We ran DFT-LDA on the (110) surface of CaH2 (Fm-3m) (22.8 Å film) (remark: doubtful: the k-points may have missed a band edge, or a crossing of bands) and found that its EA is 2.55 eV.